Task: estimate the DD-PBE0 on HSE06 geometries result for vanadium (V, which isn't a vacancy) on Si's site next to interstitial H in 4H-SiC [P63mc] (4H polytype, charge -1, spin 1/2, on the hexagonal site of Si, about Cs symmetry, nucleus: Si with 4 C at 1.85 to 1.89 Å, 3.09 Å from the atom with the most spin, mean of 2 alike) (remark: a mean over unlike nuclei or directions; the isotropic part lacks core polarization).
Answer: isotropic hyperfine constant a(²⁹Si) -17.0 MHz and anisotropic HF interaction constant b for ²⁹Si (defined by A∥ = a + 2b) -1.14 MHz

Q: What does HISS give for V_O defect in the interface region of a-ZrO2 on a-Al2O3 (within a-Al2O3, 1.9 Å beyond interface 1, first shell of 3 Al) (remark: one site in one model; shallow levels aren't counted; includes a wider rearrangement of the stack; a lower structure may be missing)?
A: The stable charge state at the VBM of amorphous ZrO2 is 2 e and the stable charge state with the Fermi level at the conduction band minimum of a-ZrO2 is 0.00 e.